Computed values

## monoclinic Hf3WPd4Si4 (Pm)
DFT-PBEsol results
average distance between W and its 15 nearest neighbours: 2.962 Å
average distance between Hf and its 15 nearest neighbours: 2.997 Å